Computed values

Q: What does RPBE//r²SCAN+rVV10 give for the surface of amorphous HfO$_2$, initially clean, with HF adsorbed at an areal density of 5.0 nm⁻² (A = 1.20 nm² per surface cell) (remark: a rebuilt layer, which a real surface needn't reach; one patch of a glass that a learned potential made)?
A: The shift of the vacuum level from the unmodified surface (against the potential deep in the slab) is -0.02 eV.

Q: What does r²SCAN ΔSCF on r²SCAN+rVV10 geometries give for an O atom (in Cl3H3HfO4Ta; bonded to H, Ta and Hf) of the adsorbed product of the step Ta-O-H* + HfCl4 → Ta-O-HfCl3* + HCl (earlier: TaCl5 binds at O-H and loses Cl as HCl, then H2O replaces the grafted group's Cl with OH, releasing HCl (four times)) on α-cristobalite SiO2(101) with 4.9 single silanols per nm² (coverage 0.61 per nm²) (remark: its lab check passed, but had no case like this; the product may have lower forms)?
A: The core-level O 1s binding energy (from the vacuum level of the adsorbate-free surface, calibrated to one measured line) is 538.25 eV, the core-level O 1s binding-energy shift (relative to the substrate's own line) is 0.28 eV, the initial-state part of the O 1s shift (relative to the substrate's own line) is 0.50 eV and the final-state (screening) part of the O 1s shift (relative to the substrate's own line) is -0.22 eV.

Q: What does HSE06-D3//r²SCAN+rVV10 give for CoCp(CO)2 adsorbed on Si(100)-(2×1), with one H on each dimer atom (molecular adsorbate, areal density 0.85 nm⁻²) (remark: not checked against measurements)?
A: The adsorption energy (negative if bound) is -0.50 eV.

Q: What does rev-vdW-DF2 with HSE06 band edges give for $\mathrm{Ag_{i}}$ in 2H-molybdenum(IV) sulfide (each chemical potential set to the energy per atom of the pure element) (remark: a lower state may be missing; not checked against measurements)?
A: The formation energy with Fermi level in mid gap is 1.91 eV and the most stable charge with Fermi level in mid gap is 1 e.

Task: estimate the HSE06 on r²SCAN geometries result for an H atom (neighbours Zn at 1.80 Å (which has 4 O); nearest O at 2.31 and 2.42 Å) with the most spin in its sphere at interstitial H (charge 0; as H on metal; nearest metals Zn at 1.8 Å, Ga at 2.5 Å, Ga at 2.6 Å, Ga at 2.8 Å and Zn at 2.9 Å) in amorphous InGaZnO$_4$ (a-InGaZnO$_4$) (remark: a learned potential made the glass; the structure isn't a minimum in HSE06; this form is never the stable one in HSE06).
Answer: isotropic ¹H hyperfine coupling 1120 MHz, principal ¹H hyperfine value (smallest in size) 1118 MHz, principal ¹H hyperfine value (middle in size) 1120 MHz and principal ¹H hyperfine value (largest in size) 1123 MHz

Q: What does rev-vdW-DF2 give for Hf(HBr)(NH) adsorbed on Hf/N-terminated HfN(100) (remark: the program warned about an electronic state; a pose with a barely broken bond is lower; some starts fell apart, so it may be short-lived)?
A: The net Bader charge on the adsorbate is -0.32 e, the work function change on adsorption (one adsorbate per 1.03 nm²) is 0.45 eV and the highest harmonic wavenumber of the adsorbate is 3426 cm-1.

Task: estimate the HSE06 result for F on C's site next to a vacancy of Si in 4H-SiC in P63mc (4H polytype, charge +1, spin 1, on the hexagonal site of Si and the quasi-cubic site of C, about Cs symmetry, nucleus: C with 3 Si at 1.83 Å, with the most spin, mean of 3 alike).
Answer: isotropic ¹³C hyperfine coupling a 68.4 MHz, axial ¹³C hyperfine coupling b (A∥ = a + 2b) 23.2 MHz, net spin on the atom (in its Voronoi cell) 0.535 electrons, net s spin on the atom (in its PAW sphere) 0.028 electrons and net p spin on the atom (in its PAW sphere) 0.267 electrons

Q: What does scalar-relativistic CCSD(T) give for an isolated pair of neutral F and Re atoms (lowest electronic state found, spin-unrestricted) (remark: unlike r2SCAN's)?
A: The net number of unpaired spins (1.4 Å apart) is 0.00.